reaction [Ga(C₆H₅O₂)(H₂O)₄]²⁺ ⇌ [Ga(C₆H₄O₂)(H₂O)₄]⁺ + H⁺ in aqueous solution, ligand, in any protonation state: catecholate
functional: ωB97M-V/SMD//B3LYP-D4 with 12 explicit outer waters plus a DLPNO-CCSD(T) correction found without them
remark: the same calculation in ωB97M-V/SMD missed its lab check; the method's mean absolute error on like measurements is 1.9 log units
acid ionization constant (pK_a) at 25 °C: -2.4

reaction [Ge(C₄H₄O₆)(OH)₂(H₂O)] + H₂O ⇌ [Ge(C₄H₄O₆)(OH)₃(H₂O)]⁻ + H⁺ in aqueous solution, ligand, in any protonation state: L-tartrate
functional: ωB97M-V/SMD//B3LYP-D4 with 12 explicit outer waters plus a DLPNO-CCSD(T) correction found without them
remark: the same calculation in ωB97M-V/SMD missed its lab check; the method's mean absolute error on like measurements is 1.9 log units
acid ionization constant (pK_a) at 25 °C: 3.5

dissociation of [WO₂(O₂)(OH)]⁻ into [WO₃(O₂)]²⁻ and H⁺ in water, ligand, in any protonation state: peroxide
functional: ωB97M-V/SMD//B3LYP-D4 with 12 explicit outer waters plus a DLPNO-CCSD(T) correction found without them
remark: the same calculation in ωB97M-V/SMD missed its lab check; the method's mean absolute error on like measurements is 1.9 log units
acid ionization constant (pK_a) at 25 °C: 5.8

the aqueous equilibrium C6H19N4⁺ ⇌ C6H18N4 + H⁺, ligand, in any protonation state: triethylenetetramine
functional: ωB97M-V/C-PCM//B3LYP-D4 with no outer waters and a literature proton hydration energy
remark: the same calculation in ωB97M-V/SMD missed its lab check
acid ionization constant (pK_a) at 25 °C: 9.8

the aqueous equilibrium [CeCl2(H2O)7]⁺ ⇌ [CeCl2(OH)(H2O)5] + H2O + H⁺
functional: PBE0-D3(BJ)/SMD//B3LYP-D4 with no outer waters and a literature proton hydration energy
remark: the same calculation in ωB97M-V/SMD missed its lab check; the method's mean absolute error on like measurements is 4.1 log units
acid ionization constant (pK_a) at 25 °C: 9.6

formation of the [TiOCl₂(OH)(H₂O)₂]⁻ anion by H⁺ release from aqueous [TiOCl₂(H₂O)₃]
functional: r2SCAN-D4/SMD//B3LYP-D4 with 12 explicit outer waters
remark: the same calculation in ωB97M-V/SMD missed its lab check; the method's mean absolute error on like measurements is 2.6 log units
acid ionization constant (pK_a) at 25 °C: 3.4

dissociation of [VF₅(OH)]⁻ into [VOF₅]²⁻ and H⁺ in water
functional: ωB97M-V/C-PCM//B3LYP-D4 with no outer waters and a literature proton hydration energy
remark: the same calculation in ωB97M-V/SMD missed its lab check
acid ionization constant (pK_a) at 25 °C: -10.4

the aqueous equilibrium [Cu(C4H5O6)(H2O)5]⁺ ⇌ [Cu(C4H4O6)(H2O)3] + 2 H2O + H⁺, ligand, in any protonation state: L-tartrate
functional: r2SCAN-D4/SMD//B3LYP-D4 with 12 explicit outer waters
remark: the same calculation in ωB97M-V/SMD missed its lab check; the method's mean absolute error on like measurements is 2.6 log units
acid ionization constant (pK_a) at 25 °C: -6.2

reaction [Al(C₂H₃O₂)(H₂O)₅]²⁺ ⇌ [Al(C₂H₃O₂)(OH)(H₂O)₄]⁺ + H⁺ in aqueous solution, ligand, in any protonation state: acetate
functional: ωB97M-V/C-PCM//B3LYP-D4 with no outer waters and a literature proton hydration energy
remark: the same calculation in ωB97M-V/SMD missed its lab check
acid ionization constant (pK_a) at 25 °C: -4.2

reaction [VOCl(H₂O)₄]⁺ ⇌ [VOCl(OH)(H₂O)₂] + H₂O + H⁺ in aqueous solution
functional: PBE0-D3(BJ)/SMD//B3LYP-D4 with 12 explicit outer waters
remark: the same calculation in ωB97M-V/SMD missed its lab check; the method's mean absolute error on like measurements is 2.2 log units
acid ionization constant (pK_a) at 25 °C: -0.4

the aqueous equilibrium [Pd(C2H3N3)(H2O)3]²⁺ ⇌ [Pd(C2H3N3)(OH)(H2O)2]⁺ + H⁺, ligand, in any protonation state: 1,2,4-triazole
functional: DLPNO-CCSD(T)/CBS//B3LYP-D4 plus ωB97M-V/SMD solvation with no outer waters and a literature proton hydration energy
remark: the same calculation in ωB97M-V/SMD missed its lab check; the method's mean absolute error on like measurements is 4.4 log units
acid ionization constant (pK_a) at 25 °C: 0.2

aqueous equilibrium C6H5O7³⁻ ⇌ C6H4O7⁴⁻ + H⁺, ligand, in any protonation state: citrate
functional: ωB97M-V/C-PCM//B3LYP-D4 with no outer waters and a literature proton hydration energy
remark: the same calculation in ωB97M-V/SMD missed its lab check
acid ionization constant (pK_a) at 25 °C: 37.6

ionization equilibrium [Pd(OH)₃(H₂O)₃]⁺ ⇌ H⁺ + [Pd(OH)₄(H₂O)₂] in aqueous media
functional: PBE0-D3(BJ)/SMD//B3LYP-D4 with no outer waters and a literature proton hydration energy
remark: the same calculation in ωB97M-V/SMD missed its lab check; the method's mean absolute error on like measurements is 4.1 log units
acid ionization constant (pK_a) at 25 °C: 3.2

[In(NH₂OH)(H₂O)₅]3+ = [In(NH₂OH)(OH)(H₂O)₄]2+ + H+ (aqueous), ligand, in any protonation state: hydroxylamine
functional: ωB97M-V/C-PCM//B3LYP-D4 with no outer waters and a literature proton hydration energy
remark: the same calculation in ωB97M-V/SMD missed its lab check
acid ionization constant (pK_a) at 25 °C: -8.5

reaction [Ga(HO₂)(H₂O)₅]²⁺ ⇌ [Ga(HO₂)(OH)(H₂O)₄]⁺ + H⁺ in aqueous solution, ligand, in any protonation state: peroxide
functional: DLPNO-CCSD(T)/CBS//B3LYP-D4 plus ωB97M-V/SMD solvation with no outer waters and a literature proton hydration energy
remark: the same calculation in ωB97M-V/SMD missed its lab check; the method's mean absolute error on like measurements is 4.4 log units
acid ionization constant (pK_a) at 25 °C: -0.6

dissociation of HS₂O₃⁻ into H⁺ and S₂O₃²⁻ in water, ligand, in any protonation state: thiosulfate
functional: ωB97M-V/SMD//B3LYP-D4 with no outer waters and a literature proton hydration energy
remark: this method missed its lab check; the method's mean absolute error on like measurements is 3.0 log units
acid ionization constant (pK_a) at 25 °C: 7.2
ΔrG° at 25 °C: 41.0 kJ/mol

the aqueous equilibrium [Co(C4H4O6)(H2O)3] ⇌ [Co(C4H3O6)(H2O)3]⁻ + H⁺, ligand, in any protonation state: L-tartrate
functional: PBE0-D3(BJ)/SMD//B3LYP-D4 with 12 explicit outer waters
remark: the same calculation in ωB97M-V/SMD missed its lab check; the method's mean absolute error on like measurements is 2.2 log units
acid ionization constant (pK_a) at 25 °C: 7.7

reaction [Sc(HO₂)(H₂O)₅]²⁺ ⇌ [Sc(HO₂)(OH)(H₂O)₄]⁺ + H⁺ in aqueous solution, ligand, in any protonation state: peroxide
functional: PBE0-D3(BJ)/SMD//B3LYP-D4 with 12 explicit outer waters
remark: the same calculation in ωB97M-V/SMD missed its lab check; the method's mean absolute error on like measurements is 2.2 log units
acid ionization constant (pK_a) at 25 °C: 1.5

the aqueous equilibrium [RuF4(H2O)2]⁻ ⇌ [RuF4(OH)(H2O)]²⁻ + H⁺
functional: r2SCAN-D4/SMD//B3LYP-D4 with no outer waters and a literature proton hydration energy
remark: the same calculation in ωB97M-V/SMD missed its lab check; the method's mean absolute error on like measurements is 4.0 log units
acid ionization constant (pK_a) at 25 °C: 11.3

formation of the [PtCl₂(OH)(H₂O)]⁻ anion by H⁺ release from aqueous [PtCl₂(H₂O)₂]
functional: PBE0-D3(BJ)/SMD//B3LYP-D4 with 12 explicit outer waters
remark: the same calculation in ωB97M-V/SMD missed its lab check; the method's mean absolute error on like measurements is 2.2 log units
acid ionization constant (pK_a) at 25 °C: 2.9

the aqueous equilibrium [MoO2(C2H3O2)(OH)(H2O)2] ⇌ [MoO3(C2H3O2)(H2O)]⁻ + H2O + H⁺, ligand, in any protonation state: acetate
functional: r2SCAN-D4/SMD//B3LYP-D4 with 12 explicit outer waters
remark: the same calculation in ωB97M-V/SMD missed its lab check; the method's mean absolute error on like measurements is 2.6 log units
acid ionization constant (pK_a) at 25 °C: 3.0

formation of the [WO₂(HPO₄)(OH)(H₂O)₂]⁻ anion by H⁺ release from aqueous [WO₂(H₂PO₄)(OH)(H₂O)₂], ligand, in any protonation state: phosphate
functional: DLPNO-CCSD(T)/CBS//B3LYP-D4 plus ωB97M-V/SMD solvation with no outer waters and a literature proton hydration energy
remark: the same calculation in ωB97M-V/SMD missed its lab check; the method's mean absolute error on like measurements is 4.4 log units
acid ionization constant (pK_a) at 25 °C: 1.3

reaction [Co(NH₂OH)(H₂O)₅]²⁺ ⇌ [Co(NH₂OH)(OH)(H₂O)₄]⁺ + H⁺ in aqueous solution, ligand, in any protonation state: hydroxylamine
functional: r2SCAN-D4/SMD//B3LYP-D4 with 12 explicit outer waters
remark: the same calculation in ωB97M-V/SMD missed its lab check; the method's mean absolute error on like measurements is 2.6 log units
acid ionization constant (pK_a) at 25 °C: 5.3

formation of the [MoO₂(C₃H₂O₄)(OH)(H₂O)]⁻ anion by H⁺ release from aqueous [MoO₂(C₃H₃O₄)(OH)(H₂O)], ligand, in any protonation state: malonate
functional: PBE0-D3(BJ)/SMD//B3LYP-D4 with 12 explicit outer waters
remark: the same calculation in ωB97M-V/SMD missed its lab check; the method's mean absolute error on like measurements is 2.2 log units
acid ionization constant (pK_a) at 25 °C: 0.4